{"formula": "K2NiF4-type Ca₂SiO₄", "sg": "I4/mmm, No. 139", "case": "+1.6% axial strain in the [110] direction", "xc": "HSE06+BSE", "BSE refractive index at 589 nm": 1.964, "experimental value": "unstrained Ca2SiO4 (larnite): refractive index 1.715 (at 589 nm, single tabulated value)"}
{"formula": "t-HfO₂", "xc": "HSE06+BSE", "BSE refractive index at 589 nm": 2.304, "experimental value": "HfO2 (phase not stated): refractive index 1.95 (infrared)"}